With DFT (PBEsol), we obtain for lead bromochloride (PbBrCl) in Cmmm, #65 (using the CaBrCl cell parameters) a hole effective mass (harmonic mean over directions) of 0.782 mₑ.